First-principles data

When RuF5 adsorbed on H-precovered (14.9 nm⁻²) Al-terminated RuAl(100) (surface cell area 1.07 nm²) is calculated with rev-vdW-DF2 (remark: the layer rearranges into a higher form than its reference, and a lower one may exist), the shortest Ru–Al bond length between adsorbate and surface is 2.66 angstrom, the shortest bond between an Ru atom of the adsorbate and an Ru atom of the surface is 3.12 angstrom, the shortest F–Al bond length between adsorbate and surface is 1.76 angstrom and the maximum Ru-F bond length within the adsorbate is 2.11 angstrom.